r2SCAN+U+rVV10 gives Fe9Ti7O24 (P1) a density of 4.85 g/cm³ and an energy above competing phases of 9 meV/atom.

r²SCAN gives B<sub>2</sub>CoTa (Pnma) a density of 11.56 g/cm³, an energy above competing phases of 18 meV/atom, a cohesive energy of 6.88 eV/atom and a states at Fermi level of 0.33 per eV per atom.

r²SCAN predicts that B<sub>4</sub>Ta<sub>3</sub>W (Amm2) has a density of 14.55 g/cm³, an energy above competing phases of 1 meV/atom, a cohesive energy of 7.84 eV/atom and a states at Fermi level of 0.27 per eV per atom.

r2SCAN+rVV10 gives CdNa<sub>2</sub>S<sub>2</sub> (P3m1) a density of 3.39 g/cm³, an energy above competing phases of 38 meV/atom and a cohesive energy of 3.02 eV/atom.

LDA gives LaSbTe (P4/nmm) a density of 7.33 g/cm³, an energy above competing phases of -92 meV/atom and a states at Fermi level of 0.21 per eV per atom.

r2SCAN+U gives GaO<sub>6</sub>V<sub>2</sub> (Cm) a density of 4.61 g/cm³.

r²SCAN predicts that Hf3Ni2Si3 (Cmcm) has a density of 10.16 g/cm³, an energy above competing phases of -1 meV/atom, a cohesive energy of 6.20 eV/atom and a states at Fermi level of 0.40 per eV per atom. In the lab, it shows a density of 9.97 g/cm³ (orthorhombic, X-ray density, X-ray diffraction).

r²SCAN gives BiO<sub>6</sub>RuTi (P312) a density of 6.62 g/cm³, an energy above competing phases of -3 meV/atom and a cohesive energy of 5.26 eV/atom.

r²SCAN gives OPb<sub>3</sub>Zr<sub>5</sub> (P6<sub>3</sub>/mcm) a density of 9.83 g/cm³, an energy above competing phases of 39 meV/atom, a cohesive energy of 5.31 eV/atom and a states at Fermi level of 0.60 per eV per atom.

r²SCAN gives PdSc<sub>2</sub> (Fd-3m) a density of 5.41 g/cm³, an energy above competing phases of -50 meV/atom, a cohesive energy of 4.71 eV/atom and a states at Fermi level of 0.73 per eV per atom.

r²SCAN predicts that Y5Ru2O12 (C2/m) has a density of 5.60 g/cm³, an energy above competing phases of -27 meV/atom and a cohesive energy of 6.55 eV/atom.

r²SCAN predicts that Ga<sub>5</sub>Ti<sub>4</sub> (I4/mmm) has a density of 6.33 g/cm³, an energy above competing phases of 85 meV/atom, a cohesive energy of 4.08 eV/atom and a states at Fermi level of 0.71 per eV per atom.